First-principles data

| Compound | Symmetry | Functional | QE (λ = 670 nm) [%] |
|---|---|---|---|
| ordered Ga₀.₇₅Al₀.₂₅N | Pm, no. 6 | a photodiode's simulation (drift-diffusion, with HSE06's gap and AMSET on r²SCAN's bands) | 0.00 |